Simulation summary

With rev-vdW-DF2, we obtain for an ordered monolayer of the alkyne C12H5F17 (R-C≡CH → RCC* + ½ H2, R = 1H,1H,2H,2H-perfluorodecyl) on pristine (111) facet of Au (coverage 3.43 molecules nm⁻², 1 per surface cell) (remark: this kind of calculation missed its lab check; such tilts were far too large; without the herringbone reconstruction) a chain tilt with respect to the substrate normal of 37 deg.

With rev-vdW-DF2, we obtain for an ordered monolayer of the carboxylic acid C12H24O3 (R-COOH → RCOO* + H*, R = 11-hydroxyundecyl, H* on a surface anion) on clean (-111) surface of monoclinic ZrO2 (coverage 2.25 molecules nm⁻², 1 per surface cell) (remark: this kind of calculation missed its lab check; such tilts were far too large) a chain tilt with respect to the substrate normal of 66 deg.